First-principles data

| compound | symmetry | system | method | remark | result |
|---|---|---|---|---|---|
| CuScCaSe₃(001) slab | P2₁/m, monoclinic | 16.9-Å-thick slab | r²SCAN | - | surface energy σ 0.37 J m⁻² |
| ordered Ba₀.₂₅Ca₀.₇₅Al₂ | P3m1, trigonal | neutral Ca monovacancy (V_Ca) (next to 12 Al and 4 Ca), 36-atom supercell, referenced to the pure elements | r2SCAN+SOC | doubtful: it includes the strain energy of another functional's geometry | E_f 2.10 eV |
| B2 RuV | - | - | TM | doubtful: the cells may be in different spin or electronic states, so their differences needn't come from the stated change | mean density of states in a window of roughly ±0.4 eV centred on EF 1.599 states/eV per atom |
| Mn₂HfO₃ | P6̄2c, hexagonal | - | PET-OMat-S (machine-learned potential) | - | bulk modulus 123 GPa |
| Sc₂Y₂La₂O₉ | Cm, monoclinic | Ti-on-Y substitution (Ti_Y) (5-fold site), 1 out of 4 | PBEsol | - | total spin magnetic moment of the cell 1 μB; largest local spin magnetic moment μ_spin 0.107 μB |
| MoWGe₂Si₂(010) slab | Amm2, orthorhombic | 6.9-Å-thick slab | r²SCAN | - | mean nearest-neighbour distance 2.529 Å; extent of the slab's atomic coordinates along the surface normal 5.010 Å; shortest nearest-neighbor distance 2.499 Å |
| HgKC₂N₂I | Cmcm, orthorhombic | - | DD-RSH-CAM | - | calculated largest gap near EF 5.040 eV; calculated highest occupied to lowest unoccupied eigenvalue gap 5.040 eV |
| Fe₆Ta₂B | Fm3̄m, cubic | neutral Ta-on-Fe antisite (Ta_Fe), 36 atoms per supercell | GAM | - | mean density of states in a window of roughly ±0.4 eV centred on EF 1.018 states/eV per atom; degree of spin polarisation around EF -47.33 %; largest local spin magnetic moment μ_spin 1.577 μB |